{"compound": "AgCd", "space_group": "Pm-3m", "method": "r2SCAN (VASP)", "remark": "not checked against measurements; the lattice has imaginary phonons at 295 K in one or more functionals", "ρ₀ × λ, isotropic constant electron mean free path [×10⁻¹⁶ Ω m²]": 9.08}
{"compound": "clean W(110) vs. a-Si3N4, σ(NH2) = 4.3 nm⁻², σ(NH) = 4.3 nm⁻²", "system": "initial uptake of HfCl4 after the inhibitor pyrrole (100 Pa; a full layer wherever it stays), precursor at 10 Pa", "method": "transition-state theory on r2SCAN+rVV10 (no better than guessing on published processes)", "remark": "this method missed its lab check on sticking probabilities; first steps on ideal surfaces, not a film's selectivity; one patch of a glass that a learned potential made; the slab has a lower form; this approach missed its lab check on selectivity; uptake on Si3N4 is rough; uptake on W(110) may be too low", "log10 uptake rate on W(110) minus log10 uptake rate on Si3N4 at 150 °C": -10.0, "log10 uptake rate on W(110) minus log10 uptake rate on Si3N4 at 250 °C": -9.1, "log10 uptake rate on W(110) minus log10 uptake rate on Si3N4 at 350 °C": -8.5}
{"compound": "chlorine at the coincidence-lattice interface between Ir(111) and the N-terminated (000-1) face of wurtzite-structure AlN", "system": "one solute atom per 0.77 nm², matched at 4:3 surface cells, rotated by 30°, AlN strained by 1% and 1%", "method": "r²SCAN", "remark": "not checked against measurements; an idealized interface, with no sites tried inside the AlN; includes a transfer of charge that parted faces wouldn't have", "free-surface segregation energy of a solute from a substitutional site in bulk Ir to the AlN fracture surface (negative if bound) [eV]": -5.74}
{"compound": "Si-O bond-breaking step in the hydrolysis of Ga silicate by liquid water (cluster model Si(OH)3-OGa(OH)2(H2O))", "system": "3 further explicit waters, in pure water, associative path", "method": "r2SCAN-D4/SMD//B3LYP-D4", "remark": "this method missed its lab check; includes the metal's uptake of water; the metal may hold too few waters; forms with a further bridge, which can be much lower, were left out", "Gibbs free energy of the product complex relative to the separated reactants at 25 °C [kJ/mol]": -8.4}
{"compound": "TeOCl⁻ + O dissociation channel of isolated TeO2Cl⁻", "method": "ωB97M-V//ωB97X-D3(BJ)", "remark": "not checked against measurements; a ground state's spin is unsure", "dissociation energy D_0 [eV]": 4.51}
{"compound": "isolated neutral Ne–P atom pair", "system": "lowest electronic state found, relative to the separate atoms", "method": "scalar-relativistic CCSD(T)", "remark": "not checked against measurements", "interaction energy at a separation of 0.1 Å [eV]": 11160.0, "interaction energy at a separation of 0.125 Å [eV]": 7838.6, "interaction energy at a separation of 0.15 Å [eV]": 5793.7, "interaction energy at a separation of 0.2 Å [eV]": 3448.5, "interaction energy at a separation of 0.25 Å [eV]": 2180.4, "interaction energy at a separation of 0.3 Å [eV]": 1442.8}
{"compound": "bare Ru(0001) slab", "system": "MoCl5 adsorbed on a full inhibitor layer of acetic acid (bound by AcOH → C2H3O2* + ½ H2; 7.6 per nm²), less one molecule per cell,, 1.57 nm² cell, gas at 10 Pa", "method": "transition-state theory on r2SCAN+rVV10", "remark": "not checked against measurements; the adsorbed precursor is ionized, so this holds only at about one per cell; with estimated vibrations", "log10(equilibrium coverage) of the molecularly adsorbed species at 400 °C, as a fraction of sites and with reactions neglected": -0.2}
{"compound": "a-In–Ga–Zn–O with cation ratio In:Ga:Zn = 2:1:2", "system": "Zn atom (bonded to 4 O; 2.77 Å from the defect) at interstitial H (charge -1; as a hydroxyl; nearest metals Zn at 2.3 Å, Ga at 2.5 Å, Ga at 2.5 Å, Zn at 2.6 Å and Zn at 2.8 Å)", "method": "LAK on r2SCAN geometries", "remark": "such values missed their lab check; a learned potential made the glass; metals trap two of the electrons, and in HSE06 such forms are almost never as stable as charge +1", "zinc-67 quadrupolar coupling C_Q [MHz]": 30.2}